{"formula": "the gas-phase ligand exchange TiH3I + SiH4 → TiH4 + SiH3I", "xc": "ωB97X-D3(BJ)", "Ti–H internuclear separation for the new bond in the first-listed product [Å]": 1.69, "MBO(Ti–H) for the new bond in the first product": 0.97, "charge on Ti in the first product from Hirshfeld population analysis [e]": 0.57, "Si-I bond length in the second product (bond formed by the reaction) [Å]": 2.42, "Si-I Mayer BO (bond formed, product 2)": 1.14, "Hirshfeld charge on Si in the second product [e]": 0.28}